DFT results

| formula | space group | case | functional | remark | result |
|---|---|---|---|---|---|
| (110)-oriented γ-TiAl with Al(N(CH3)2)2Cl adsorbed on its Al-terminated surface | - | - | detailed balance with unit sticking on RPBE//rev-vdW-DF2 | the same calculation in rev-vdW-DF2 missed its lab check on binding energies | lg(k_des/s⁻¹) at T = 200 °C 5.8; lg(k_des/s⁻¹) at T = 300 °C 8.2; lg(k_des/s⁻¹) at T = 400 °C 9.9 |
| interstitial H near the interface of Si3N4 on the polar faces of GaN | - | 0.0 Å into the amorphous Si3N4 from interface 2, the N face, (000-1), of GaN against Si3N4, bonded to 1 N at charge +1, bonded to 1 N at charge -1 | HSE | one site in one model; the defect moves or rebonds away from this site; the H stays a proton, with its electrons on the stack's own atoms; this method missed its lab check; includes rebonding | configuration coordinate displacement ΔQ for the +1/-1 transition 9.3 amu^½ Å |
| hexafluoroacetylacetone (enol) adsorbed on bare C54-TiSi2(001) | - | coverage 0.64 per nm², intact | optB88-vdW | the thin slab distorts; the surface is metastable, as it has a lower form | shortest bond from adsorbate O to surface Ti 1.93 Å |
| subsurface N_i in WSi2(112) (tetragonal, Si termination) | - | 1.2 × 10¹⁴ N atoms/cm², most stable position in the 2.15–4.3 Å depth range | rev-vdW-DF2 | - | height h of N above the top atoms of the bare surface -3.49 Å; N–Si NN distance 1.77 Å; N–W NN distance 1.99 Å; net Bader charge of N -1.99 e |
| (2×2)-O_hcp/Ru(0001) at θ_O = 0.25 | - | Si atom (in C4H12N2Si; bonded to 2 N, and to O and Ru of the surface) of reacted SiH2(NMe2)2 (split into C4H12N2Si (on O and Ru) and 2 × H (on Ru)), surface coverage 0.99 nm⁻² | r²SCAN ΔSCF on r²SCAN+rVV10 geometries | its lab check passed, but had no case like this; other products may be lower | Si 2p3/2 core-level binding energy relative to E_F (calibrated against one experimental peak) 100.44 eV |
| Si(100)-(2×1) with the dangling bond of every dimer atom saturated by one F | - | reacted Cl2 (split into 2 × Cl (on Si)), surface coverage 0.85 nm⁻² | r²SCAN on r²SCAN+rVV10 geometries | other products may be lower | vacuum-level shift upon adsorption (vs. the adsorbate-free surface) -0.22 eV |
| HfO2(-111) (monoclinic, hydroxylated, terminal OH 2.3/nm², bridging OH 2.3/nm²) | - | band of the Hf-O stretch of OH bonded to two Hf (mixed with the skeletal bend at Hf bonded to three Cl and three O; one mode per cell) at the reacting site before the step O-HfCl3* + H2O → O-HfCl2(OH)* + HCl (earlier: HfCl4 binds at O-H and loses Cl as HCl), simulation cell of 1.3 nm² | GGA-PBEsol | not checked against measurements; less sure, as it couples to atoms that were held; rough, from few k-points | IR intensity per cell summed over both in-plane directions 130 km/mol |
| 4H-SiC | P63mc | vacancy of Si next to interstitial F, 4H polytype, charge -1, spin 1, on the hexagonal site of Si, about Cs symmetry, nucleus: Si with 4 C at 1.81 to 1.91 Å, 1.81 Å from the atom with the most spin, mean of 2 alike | PBEsol on HSE06 geometries | the isotropic part lacks core polarization | Fermi-contact hyperfine coupling a for silicon-29 9.77 MHz; anisotropic HF interaction constant b for ²⁹Si (defined by A∥ = a + 2b) -0.27 MHz |
| amorphous form of InGaZnO4 | - | Ga atom (bonded to 5 O at 1.86 to 2.24 Å), defect-free, melt-quenched sample 6 | HSE06 on r²SCAN geometries | such values missed their lab check; a learned potential made the glass | C_Q (e²qQ/h) of ⁷¹Ga -22.7 MHz |
| LiRhAl2 | Fm-3m | - | r²SCAN | not checked against measurements | squared Drude plasma energy 54.0 eV² |
| gas-phase ion-pair dissociation e⁻ + CF3NO → CF3N⁺ (rearranged) + O⁻ + e⁻ | - | parent molecule: trifluoronitrosomethane | CCSD(T)//ωB97X-D3(BJ) | not checked against measurements | thermodynamic energy threshold E_thr at 0 K 14.98 eV |
| NH2 adsorption complex on clean Ir(111) | - | adsorbed as the whole molecule, 0.98 per square nanometre | rev-vdW-DF2 | the same calculation in r2SCAN+rVV10 missed its lab check | adsorption energy (negative if bound) -3.01 eV |